Simulation summary

Task: estimate the HISS result for InCa5 in P-1, triclinic.
Answer: density of electronic states g(E) within roughly 0.4 eV on either side of the Fermi level 0.602 states/eV per atom

Task: estimate the HISS result for NiSi (nickel monosilicide) in Pmmn, orthorhombic.
Answer: density of electronic states g(E) within roughly 0.4 eV on either side of the Fermi level 0.192 states/eV per atom